{"formula": "ordered MgGe₀.₅Si₀.₅O₃", "sg": "R3, No. 146", "xc": "MACE-MPA-0 (machine-learned potential)", "bulk modulus B [GPa]": 176}
{"formula": "Co₆MgSi₅Ge", "sg": "P6̄m2, No. 187", "xc": "PET-OMat-S (machine-learned potential)", "bulk modulus B [GPa]": 177}
{"formula": "Ba3Zr2TiO9", "sg": "P-3m1", "xc": "DFT (PBE)", "bulk modulus B [GPa]": 153}
{"formula": "ordered Cd₀.₅Zn₀.₅Sn₀.₅Ge₀.₅O₃", "sg": "R3, No. 146", "xc": "DFT (PBE)", "bulk modulus B [GPa]": 36}
{"formula": "diamond cubic silicon", "xc": "DFT (r2SCAN)", "bulk modulus B [GPa]": 97, "observed": "bulk modulus 99 GPa (diamond)"}
{"formula": "Si2CGe", "sg": "Pmn21", "xc": "GFN1-xTB (tight binding)", "bulk modulus B [GPa]": 103}
{"formula": "Li₆AsPO₈", "sg": "Pm, No. 6", "xc": "MACE-MPA-0+D3(BJ) (machine-learned potential)", "bulk modulus B [GPa]": 77}
{"formula": "ordered Sn₀.₇₅Si₀.₂₅C", "sg": "P4̄3m, No. 215", "xc": "DFT (PBEsol)", "bulk modulus B [GPa]": 154}
{"formula": "AlGa₂As₂Sb", "sg": "I4̄m2, No. 119", "xc": "PET-OMAD-S (machine-learned potential)", "bulk modulus B [GPa]": 58}
{"formula": "NiHfSi", "sg": "F4̄3m, No. 216", "xc": "DFT (PBEsol)", "bulk modulus B [GPa]": 168}
{"formula": "ordered MgSn₀.₅Si₀.₅N₂", "sg": "Pc, No. 7", "xc": "DFT (PBEsol)", "bulk modulus B [GPa]": 150}
{"formula": "yttrium niobate", "sg": "P2₁, No. 4", "xc": "MACE-MPA-0 (machine-learned potential)", "bulk modulus B [GPa]": 129}
{"formula": "Ga₆As₂SbP₃", "sg": "Cm, No. 8", "xc": "MACE-MPA-0+D3(BJ) (machine-learned potential)", "bulk modulus B [GPa]": 76}
{"formula": "TiCdPAs", "sg": "R3m, No. 160", "xc": "DFT (PBEsol)", "bulk modulus B [GPa]": 62}
{"formula": "Mg4Ag3Au", "sg": "Im-3m", "xc": "DFT-LDA", "bulk modulus B [GPa]": 88}
{"formula": "Ga₃AlCaO₇", "sg": "P1, No. 1", "xc": "MACE-MPA-0+D3(BJ) (machine-learned potential)", "bulk modulus B [GPa]": 100}
{"formula": "ordered Mg₀.₅Zn₀.₅Al₂O₄", "sg": "F4̄3m, No. 216", "xc": "DFT (PBEsol)", "bulk modulus B [GPa]": 197}
{"formula": "ordered Sc₀.₅In₀.₁₂₅Al₀.₃₇₅N", "sg": "P2/m, No. 10", "xc": "DFT (PBEsol)", "bulk modulus B [GPa]": 214}
{"formula": "PbSiGe18", "sg": "Pm", "xc": "PET-MAD-S 1.6 (machine-learned potential)", "bulk modulus B [GPa]": 59}
{"formula": "ordered MgSn₀.₅Ge₀.₅O₃", "sg": "R3, No. 146", "xc": "DFT (PBE)", "bulk modulus B [GPa]": 155}
{"formula": "MnReSb8", "sg": "P1", "xc": "MACE-MPA-0 (machine-learned potential)", "bulk modulus B [GPa]": 48}
{"formula": "ordered Ga₀.₂Al₀.₈Sb", "sg": "R3m, No. 160", "xc": "PET-MAD-S 1.6+D3(BJ) (machine-learned potential)", "bulk modulus B [GPa]": 52}
{"formula": "scandium aluminate", "sg": "R3c, No. 161", "xc": "DFT (PBE)", "bulk modulus B [GPa]": 178, "observed": "ScAlO3 (GdFeO3-type perovskite, Pnma): bulk modulus 218 GPa (isothermal, from high-pressure compression)"}
{"formula": "CdPdCa₂", "sg": "Amm2, No. 38", "xc": "PET-OMat-S (machine-learned potential)", "bulk modulus B [GPa]": 36}
{"formula": "AlIn₂Cu₃O₆", "sg": "C2/m, No. 12", "xc": "MACE-MPA-0 (machine-learned potential)", "bulk modulus B [GPa]": 131}
{"formula": "ordered Sn₀.₈₇₅Ge₀.₁₂₅", "sg": "P4̄3m, No. 215", "xc": "PET-OMAD-S (machine-learned potential)", "bulk modulus B [GPa]": 40}
{"formula": "NiPdCo", "sg": "P3m1, No. 156", "xc": "EAM (force field)", "bulk modulus B [GPa]": 160}
{"formula": "NiIr3", "sg": "Pm-3m", "xc": "SevenNet-l3i5 (machine-learned potential)", "bulk modulus B [GPa]": 323}
{"formula": "TlLiGe", "sg": "P6₃mc, No. 186", "xc": "DFT (PBEsol)", "bulk modulus B [GPa]": 43}
{"formula": "Cd₂MgC₃N₆", "sg": "C2/m, No. 12", "xc": "PET-MAD-S 1.6 (machine-learned potential)", "bulk modulus B [GPa]": 95}
{"formula": "AgCuSc₂", "sg": "Fm3̄m, No. 225", "xc": "PET-OMat-S (machine-learned potential)", "bulk modulus B [GPa]": 81}
{"formula": "AlIn5PAs5", "sg": "Pm", "xc": "PET-MAD-S 1.6 (machine-learned potential)", "bulk modulus B [GPa]": 59}